{"compound": "CdPbP2", "space_group": "P-4m2", "method": "PBEsol", "bulk modulus [GPa]": 57}
{"compound": "Mo3Zn", "space_group": "Pm-3n", "method": "HSE06", "bulk modulus [GPa]": 246}
{"compound": "Mo4NiGaS8", "space_group": "F-43m", "method": "PBEsol", "bulk modulus [GPa]": 140}
{"compound": "Tl3Bi3Te5Se", "space_group": "Cm", "method": "PET-OMAD-S (machine-learned potential)", "bulk modulus [GPa]": 31}
{"compound": "BaYMn2O6", "space_group": "P4/mmm", "method": "MACE-MPA-0 (machine-learned potential)", "bulk modulus [GPa]": 157}
{"compound": "LaTiCu2Ni2", "space_group": "P-3m1", "method": "PET-OMat-S (machine-learned potential)", "bulk modulus [GPa]": 94}
{"compound": "In6GaSb7", "space_group": "R3", "method": "MACE-MPA-0 (machine-learned potential)", "bulk modulus [GPa]": 42}
{"compound": "Ga7P2As2Sb3", "space_group": "R3m", "method": "MACE-MPA-0 (machine-learned potential)", "bulk modulus [GPa]": 55}
{"compound": "TeAsI", "space_group": "C2", "method": "MACE-MPA-0+D3(BJ) (machine-learned potential)", "bulk modulus [GPa]": 26}
{"compound": "SmCuGe", "space_group": "P4/nmm", "method": "PET-OMat-S (machine-learned potential)", "remark": "not the ground state", "bulk modulus [GPa]": 84}
{"compound": "SrRuCuZn", "space_group": "R3m", "method": "HSE06", "bulk modulus [GPa]": 63}
{"compound": "Ti4MnAg3", "space_group": "P4/mmm", "method": "MACE-MPA-0 (machine-learned potential)", "bulk modulus [GPa]": 114}
{"compound": "Y2TiIrSi2", "space_group": "P-4m2", "method": "PET-OMat-S (machine-learned potential)", "bulk modulus [GPa]": 105}
{"compound": "InFeIr2", "space_group": "Fm-3m", "system": "on the lattice of MgFeIr2", "method": "PBEsol", "bulk modulus [GPa]": 338}
{"compound": "CoGe4", "space_group": "P3121", "system": "at the lattice parameters of RuGe4", "method": "SevenNet-0 (machine-learned potential)", "bulk modulus [GPa]": 51}
{"compound": "Ga4As3Bi", "space_group": "P-43m", "method": "WC", "bulk modulus [GPa]": 58}